PBE+D3 predicts that Li4CaSe2I2 [P4/mmm, tetragonal] has an average volume per atom of 26.0 Å^3/atom.